Simulation summary

* MgPb5S2Se4 (space group P-1), Sn substituting for Pb (next to 6 Se), 1 in 20: PBEsol length of lattice vector a 4.195 Å, lattice parameter b 8.419 Å, cell length c 9.445 Å, average bond length at the dopant site (6 nearest neighbors) 3.018 Å, volume change per atom -0.200 %
* CsRbLa2O4 (space group P-6m2), neutral O vacancy (site 1 of 2), 32-atom cell: r2SCAN+D4 net spin magnetic moment per cell 0.000 Bohr magnetons, highest spin moment of any atom 0.000 Bohr magnetons
* CaRuSn (space group P4/nmm), (100)-oriented surface, 13.5 Å film: HISS theoretical band-gap energy 0.00 eV
* TiMnIrSn (space group F-43m), (110)-oriented surface, 6.5 Å film: PBEsol+DMFT maximum long-time d-shell magnetic moment in the paramagnetic phase 3.705 Bohr magnetons, highest instantaneous on-site magnetic moment of the d electrons 3.804 Bohr magnetons
* Ag2In (space group Cmcm), (001)-oriented surface, 12.0 Å film: OFR2 (remark: doubtful: it includes the strain energy of another functional's geometry) E_surf 0.71 J m⁻²
* Hf4AlC2Se (space group P-6m2): r2SCAN+SOC DOS within ~0.4 eV of EF 0.230 states/eV per atom
* Ru2CoPtAl4 (space group Cmmm), neutral Co vacancy, 32-atom cell: BEEF-vdW DOS within ~0.4 eV of EF 0.460 states/eV per atom, net spin magnetic moment per cell 0.001 Bohr magnetons, highest spin moment of any atom 0.001 Bohr magnetons
* Hf5Mo5Ge6 (space group P321), neutral Hf vacancy (15-fold site), 32-atom cell, from the pure elements: r2SCAN E_f 2.58 eV
* Ge3C2 (space group Imm2): r2SCAN length of lattice vector a 3.357 Å, lattice parameter b 17.05 Å, cell length c 4.779 Å
* SrIn2SnO6 (space group R-3): PBEsol theoretical smallest direct gap 2.400 eV
* CrIr2Zn (space group P4/mmm), (110)-oriented surface, 5.8 Å film: MS-B86bl (remark: doubtful: it includes the strain energy of another functional's geometry) E_surf 2.84 J m⁻²
* BaZnGa (space group P63/mmc): PBEsol DOS within ~0.4 eV of EF 0.853 states/eV per atom
* Bi3SbSTe5 (space group Cm), neutral Bi vacancy (site 2 of 3), 30-atom cell: LDA (remark: doubtful: the moment doesn't fit the electron count, so bands are partly filled on this k-mesh) net spin magnetic moment per cell 0.720 Bohr magnetons, highest spin moment of any atom 0.179 Bohr magnetons
* BiSb2GaSe6, Cd_{Ga} in a sheet, 1 in 4: PBEsol length of lattice vector a 3.998 Å, lattice parameter b 6.867 Å, geometric thickness (center to center of the outermost atoms) 6.954 Å, average bond length at the dopant site (4 nearest neighbors) 2.764 Å, ΔA_atom/A_atom 0.864 %
* Zn5In2TeSe7 (space group Cm): r2SCAN hole effective mass (harmonic mean over directions) 0.385 m_e, enthalpy of mixing ΔH_mix from the I-4m2 end members Zn5In2Se8 and Zn5In2Te8 9.717 meV/atom
* Ni4Cu3Al7 (space group Amm2): WC DOS within ~0.4 eV of EF 0.272 states/eV per atom
* AgCu9 (space group C2/m), (100) surface, 8.1 Å film: EAM (force field) E_surf 1.51 J m⁻²
* Pb2O3, (001)-oriented film, about 9 Å thick, with Ge for the outermost Pb: r2SCAN electron affinity (EA) 5.46 eV
* D0c Pt3Al, Ti_{Al}, 1 in 8: r2SCAN length of lattice vector a 5.495 Å, cell length c 7.830 Å, average bond length at the dopant site (12 nearest neighbors) 2.754 Å, volume change per atom 0.158 %
* Ga3AlN2As2 (space group Cm), (010) surface, 8.9 Å film: r2SCAN+SOC valence band maximum below the vacuum level 4.83 eV
* CrNi5 (space group P-62m), (10-10) surface, 3.7 Å film: SevenNet-l3i5 (machine-learned potential) E_surf 2.48 J m⁻²
* cubic perovskite RbUO3, Tl_{Rb}, 1 in 7: r2SCANh (remark: doubtful) theoretical widest gap in the density of states around EF 2.586 eV
* LaLuCu2O2Se2 (space group P4mm), As_{Se} (site 2 of 2), 1 in 8: r2SCAN length of lattice vector a 3.931 Å, cell length c 8.802 Å, average bond length at the dopant site (4 nearest neighbors) 2.407 Å, volume change per atom 0.272 %
* Pb2FeTaO6 (space group I4/m), (100)-oriented surface, 5.6 Å film: PBEsol (remark: not the ground state) E_surf 0.46 J m⁻²
* Ti2Ta (space group P6/mmm), (10-11)-oriented surface, 4.5 Å film: HSEsol theoretical band-gap energy 0.00 eV
* HfZr2Se3Te3 (space group Cm): r2SCAN+SOC (remark: doubtful: it includes the strain energy of another functional's geometry) E_f -1.29 eV atom⁻¹
* YCu2Ga2 (space group P4/nmm), (100)-oriented surface, 8.1 Å film: mBEEF (remark: doubtful) DOS within ~0.2 eV of EF 0.455 states/eV per atom
* ZrNbRu2 (space group P4/mmm): r2SCAN+SOC DOS within ~0.4 eV of EF 0.930 states/eV per atom
* Ba2CdAsBi (space group Cmc21): HSE06 E_f -1.02 eV atom⁻¹
* Cu2HgSiS4 (space group Pmn21), Au substituting for Hg, 1 in 4: PBEsol+D3 energy of substitution 0.84 eV
* Ca6NiSb2 (space group P-62m): r2SCAN E_f -0.66 eV atom⁻¹
* Mg4La2IrCu (space group Amm2), neutral Ir_{i}, 24-atom cell, from the pure elements: HSE06 (remark: doubtful: it includes the strain energy of another functional's geometry) E_f -0.36 eV